Calculated properties

- monoclinic Cr2GaNaO8 (C2/m), +3.6% (100) biaxial strain: HSE06 calculated lowest direct bandgap 3.723 eV, energy difference ΔE with respect to the unstrained lattice 10.31 meV/atom, average in-plane stress (σxx + σyy)/2 (tensile > 0) 3.323 GPa
- trigonal Pt2ZrSe3Te3 (P3m1): optB88-vdW mean atomic volume 26 Å³ per atom
- CaLaGdCu6 (P6/mmm): PET-OMat-S (machine-learned potential) B0 61 GPa
- CuBiSeTe (R-3m): rev-vdW-DF2 mean atomic volume 27 Å³ per atom
- monoclinic Zn4BeMgS6 (Cm), -2% [100] uniaxial strain: PBEsol reciprocal of the direction-averaged inverse hole effective mass 0.556 mₑ, energy difference ΔE with respect to the unstrained lattice 2.184 meV/atom, uniaxial stress (+ tensile, − compressive) -1.757 GPa
- GaAl6Sb4As3 (R3m), -1.5% biaxial strain in the (0001) plane: r²SCAN mean atomic volume 26 Å³ per atom
- monoclinic AuSrO2 (C2/m): WC (remark: doubtful) reciprocal of the direction-averaged inverse hole effective mass 1.405 mₑ
- orthorhombic Ga2NiBa (Cmcm), applied [001]–[010] shear of +1.12%: LDA density of states N(E) averaged over approximately EF ± 0.2 eV 0.598 states/eV per atom
- rhombohedral HgKN3O6 (R3): CAM-B3LYP calculated electronic band gap 6.1 eV
- trigonal CoRbO6I (P312): r²SCAN mean atomic volume 15 Å³ per atom
- Mg2CdI6 (C2/m), at 4 GPa: HSE06+D3 mean atomic volume 30 Å³ per atom
- triclinic C18H10F3NO6S4 (P-1), at a pressure of 1 GPa: r²SCAN+D3(BJ) (remark: doubtful: the cell isn't fully relaxed) calculated lowest direct bandgap 1.096 eV
- TiPdGe (P-62m): vdW-DF3-opt2 density of states N(E) averaged over approximately EF ± 0.2 eV 0.502 states/eV per atom
- orthorhombic Pb3Sn5Si2 (Imm2): r²SCAN density of states N(E) averaged over approximately EF ± 0.2 eV 0.120 states/eV per atom
- hexagonal BiAuO2 (P63/mmc): HSE06 calculated electronic band gap 1.5 eV
- YAuSi (P63/mmc): PET-OMat-S (machine-learned potential) elastic constant C44 46.89 GPa, Hill-averaged Poisson ratio 0.286, polycrystalline longitudinal sound velocity 4.298 km/s, vt (polycrystal) 2.353 km/s, Debye temperature ΘD from the average sound velocity 284.4 K
- tetragonal CrCs2F4 (I4/mmm): r²SCAN (remark: not the ground state) magnetization M 0.0 μB per atom
- cubic AlFe7 (Fm-3m): PBEsol+SOC magnetization M 2.1 μB per atom
- trigonal PtRh2Mg6 (P-3m1), +2% (0001) biaxial strain: HSE06 density of states N(E) averaged over approximately EF ± 0.2 eV 0.190 states/eV per atom
- Nb4AlN3 (P63/mmc): MACE-MPA-0 (machine-learned potential) formation energy from the elements -0.8 eV atom⁻¹
- gahnite (Al2ZnO4), applied [001]–[110] shear of +3%: MN12-SX calculated electronic band gap 5.8 eV
- monoclinic Al7Ni2Nb2Ta (Cm): v2-sregTM density of states N(E) averaged over approximately EF ± 0.4 eV 0.604 states/eV per atom
- AgTlSiSe4 (I-4): PBEsol lowest ω_opt(Γ) (< 0 if imaginary) 43.62 cm-1
- cubic SnPtBa (P213): PET-MAD-S 1.6 (machine-learned potential) mean atomic volume 31 Å³ per atom